Calculated properties

crystal & space group & system & method & remark & energy relative to the Fddd structure [meV/atom] \\
\hline
TaSi$_{2}$ (tantalum disilicide) & Cmcm & - & MACE-MPA-0 (machine-learned potential) & - & 112.3 \\
HfSi2 & P6/mmm & - & WC & doubtful: it includes the strain energy of another functional's geometry & 373.8 \\
SnO$_{2}$ (tin dioxide) & P6$_{2}$22 & - & WC & doubtful: it includes the strain energy of another functional's geometry & 1.57 \\
NbGe2 & I4/mmm & started as MoSi2 type & SCAN & doubtful: it includes the strain energy of another functional's geometry & 22.91 \\
low cristobalite (silica) & - & - & non-SCC DFTB (tight binding) & - & -12.63 \\
TiSi$_{2}$ (titanium disilicide) & Fm$\bar{3}$m & - & PET-MAD-S 1.6 (machine-learned potential) & - & 597.4 \\